Crystal  Symmetry  Case  Functional  Highest power factor over relaxation time (300 K) [×10¹⁰ W/(m K² s)]  Highest power factor over relaxation time (600 K) [×10¹⁰ W/(m K² s)]  Highest power factor over relaxation time (900 K) [×10¹⁰ W/(m K² s)]
CaSnN₂  R3̄m, #166  electrons  HSE06+SOC  1.8  5.0  8.9